Calculated properties

Compound  Space group  Method  Volume [Å³ per atom]
Ge2HfTiO6  Fm-3m  DFT (LDA)  12.0
GeSiN2O  Cm  DFT (LDA)  12.6